Calculated properties

Within mBEEF, Cu2ZrS3 (space group C2/m) (remark: doubtful) is found to have a harmonic mean of the directional hole effective masses of 1.245 m0.
Within PBEsol, a (100)-oriented surface of monoclinic Sc5Fe (space group C2/m) (15.3 Å slab) is found to have a surface energy of 1.12 J m⁻².